Computed values

Within AM05, trigonal Ru9Hg3B2C [P-3m1, trigonal] (remark: doubtful: it includes the strain energy of another functional's geometry) is found to have a formation energy referenced to the Pm-3m phases of Ru3HgC and Ru3HgB of 2.321 meV atom⁻¹.